Simulation summary

- gaseous SrI⁻, singlet, anion of: strontium monoiodide: ωB97X-D3(BJ) Hirshfeld charge on Sr -0.46 e, Hirshfeld charge on I -0.54 e
- gaseous dimanganese decacarbonyl (Mn2(CO)10), C atom (bonded to O and Mn; one of 10 alike), in the isolated-molecule limit: r²SCAN+rVV10 C–O bond length 1.14 Å, C–Mn bond length 1.84 Å
- Cu at the coincidence interface of Ir(111) with β-Si3N4(0001), one solute atom per 1.60 nm², matched at 25:3 surface cells, rotated by 30°, Si3N4 strained by 3.2% and 3.2%: RPBE (remark: the same calculation in r2SCAN missed its lab check; an idealized interface, with no sites tried inside the Si3N4; includes a transfer of charge that parted faces wouldn't have) ΔW_sep per solute atom (Rice-Wang), solute on the Si3N4 fracture surface, negative for embrittlement 1.20 eV
- the reaction Ru(acac)2(CO)2* → Ru(CH3C(O)CHC(CH2)O)(acac)(CO)2* + H* on Ru(0001) precovered with 12.6 Si per nm², 1.59 nm² cell, acac: acetylacetonate: optB88-vdW//rev-vdW-DF2 (remark: the same calculation in rev-vdW-DF2 missed its lab check on clean surfaces' barriers; the layer has a lower arrangement that the search missed; the barrier may be far too high, as the path may not begin at the reactant's lowest pose; the surface itself rearranges; the layer rearranges into a lower form than its reference; the search may have missed a lower arrangement of the layer; only an estimate, as no saddle converged; it binds differently on the clean surface) change in transition-state energy from the clean surface, with both energies relative to the gas 2.42 eV
- α-cristobalite SiO2(101) with 4.9 single silanols per nm², reaction O-H* + SiMe2(NMe2)2 → O-SiMe2(NMe2)* + HNMe2 (first ligand exchange), 1.63 nm² cell: ωB97M-V//r²SCAN+rVV10 with a CCSD(T) cluster correction (remark: r2SCAN+rVV10 missed its lab check on barriers; a higher saddle may lie on the way; the by-product is still bonded) reverse activation barrier measured from the adsorbed final state 0.01 eV
- AlN, Pd_Al center, 1×10^20 uncharged defects per cm³, each with 3 unpaired electrons: PBEsol (partly with r²SCAN force constants) + T-matrix and Boltzmann transport (remark: the same calculation in r2SCAN missed its lab check; leaves out scattering by the defect's spin or reorientation) mean rate of pure mass-difference scattering of phonons by defects at 2 THz 1.6 ns⁻¹, mean rate of pure mass-difference scattering of phonons by defects at 3 THz 14 ns⁻¹, mean rate of pure mass-difference scattering of phonons by defects at 4 THz 120 ns⁻¹, mean rate of pure mass-difference scattering of phonons by defects at 6 THz 120 ns⁻¹, mean rate of pure mass-difference scattering of phonons by defects at 8 THz 65 ns⁻¹, mean rate of pure mass-difference scattering of phonons by defects at 12 THz 62 ns⁻¹
- aqueous [Ge(C6H6O7)(OH)2(H2O)2], octahedral, singlet, ligand bound by 1 alcohol O and 1 carboxyl O, protonated at carboxyl O ×2; ligand, in any protonation state: citrate: B3LYP-D4/C-PCM with 12 explicit outer waters mean bond length from Ge to the ligand's alcohol O 1.876 Å, average distance from germanium to the coordinated carboxyl oxygen 1.960 Å, average germanium–hydroxide bond distance 1.841 Å, d_avg(Ge–OH₂) 1.995 Å, number of H-bonds donated by the solute to the outer waters 7, number of hydrogen bonds accepted from outer-sphere water molecules 6
- pair of neutral Ga and Y atoms in vacuum, lowest unrestricted SCF solution located: scalar-relativistic Hartree-Fock (remark: unlike r2SCAN's) net number of unpaired spins at a separation of 1 Å 4, net number of unpaired spins at a separation of 1.6 Å 2, net number of unpaired spins at a separation of 1.8 Å 2, net number of unpaired spins at a separation of 2 Å 4